Simulation summary

DD-PBE0 on HSE06 geometries run on diamond cubic elemental silicon [Fd-3m], N–Sb defect pair (N(i)–Sb(Si)), charge +1, spin 1/2, about Cs symmetry, nucleus: Sb with 4 Si at 2.57 to 2.67 Å, part of the defect, 3.32 Å from the atom with the most spin (remark: sensitive to the k-mesh) finished: CQ(¹²¹Sb) = -130 MHz, Voronoi atomic spin population ρ = 0.045 electrons
PBEsol on HSE06 geometries run on monoclinic hafnium zirconate [Pc], Sb-for-Hf substitution, polar orthorhombic phase, Hf and Zr in alternate (001) planes, charge -2, spin 1/2, about C1 symmetry, nucleus: Sb with 5 O at 2.04 to 2.45 Å, part of the defect, 3.32 Å from the atom with the most spin (remark: this charge is never the stable one; a lower, rearranged state exists) finished: CQ(¹²¹Sb) = 187 MHz, Voronoi atomic spin population ρ = 0.056 electrons
DD-PBE0 on HSE06 geometries run on beta-trisilicon tetranitride [P63/m], Sb-for-Si substitution, charge 0, spin 1/2, about Cs symmetry, nucleus: Sb with 4 N at 1.99 to 2.03 Å, part of the defect and with the most spin (remark: this charge is never the stable one) finished: CQ(¹²¹Sb) = -116 MHz, Voronoi atomic spin population ρ = 0.322 electrons
PBEsol on HSE06 geometries run on wurtzite gallium(III) nitride, Sb-for-N substitution, charge +2, spin 1, about C1 symmetry, nucleus: Sb with 4 Ga at 2.44 to 2.55 Å, part of the defect and with the most spin (remark: the ground state is unsure) finished: CQ(¹²¹Sb) = 619 MHz, Voronoi atomic spin population ρ = 0.698 electrons
PBEsol on HSE06 geometries run on alpha-Al2O3 [R-3c], Sb on Al's site, charge -3, spin 1/2, about C1 symmetry, nucleus: Sb with 3 O at 2.12 to 2.34 Å, part of the defect and with the most spin (remark: this charge is never the stable one) finished: CQ(¹²¹Sb) = 1163 MHz, Voronoi atomic spin population ρ = 0.379 electrons
r2SCAN on HSE06 geometries run on monoclinic ZrO2 [P21/c], Sb on Zr's site, charge 0, spin 1/2, about C1 symmetry, nucleus: Sb with 6 O at 2.01 to 2.30 Å, part of the defect and with the most spin (remark: this charge is never the stable one) finished: CQ(¹²¹Sb) = 128 MHz, Voronoi atomic spin population ρ = 0.322 electrons
PBEsol on HSE06 geometries run on alpha-quartz silicon dioxide [P3221], Sb-for-Si substitution, charge 0, spin 1/2, about C1 symmetry, nucleus: Sb with 4 O at 1.90 to 1.99 Å, part of the defect and with the most spin finished: CQ(¹²¹Sb) = -181 MHz, Voronoi atomic spin population ρ = 0.352 electrons